First-principles data

SevenNet-l3i5 (machine-learned potential) gives Al3As2P in P3m1 (ε_biax = +1.5% in the (0001) plane) a volume of 22.9 Å³/atom.
PBE predicts that O5TiW in Amm2 has a volume of 13.3 Å³/atom.
PBE+D3(BJ) predicts that Pt2SSe7Ti2 in P3m1 has a volume of 20.4 Å³/atom.
PBEsol predicts that In2PSb in R3m (remark: doubtful) has a density of states within about 0.2 eV of the Fermi level of 0.046 states/eV per atom.
SevenNet-l3i5 (machine-learned potential) predicts that Ga2O5Zn2 in P63/mmc has a volume of 11.4 Å³/atom.
PBEsol gives I4LiNa3 in P-43m a bulk modulus of 12 GPa.
PBE gives zirconium silicate in C2221 (fixed GeSiO4 cell) (remark: doubtful) an electron effective mass of 1.97 m_e.
HSE06@PBE predicts that K2CaC2O6 in R-3m has a computed band gap of 6.50 eV.